Simulation summary

[GGA-PBE] Ti₂Ta₂Ni₂C (I4̄m2, No. 119): formation energy per atom = -0.48 eV per atom
[GGA-PBEsol] NaLaHf₂O₆ (Amm2, No. 38): mass density = 7.569 g/cc, average nearest-neighbour interatomic distance = 2.130 Å, lattice parameter a = 8.206 Å, b-axis length = 5.709 Å, unit cell dimension c = 5.759 Å, average Hf-site bond length (6 nearest neighbors) = 2.050 Å
[HSE06@PBE] Zn₂SSe (Cm, No. 8), applied [001]–[010] shear of +5.4%: theoretical lowest direct bandgap = 2.675 eV
[GGA-PBE] Pb₃In₂O₅F₂ (I4/mmm, No. 139) (remark: doubtful; without LO-TO splitting): highest Γ-point phonon frequency = 616 1/cm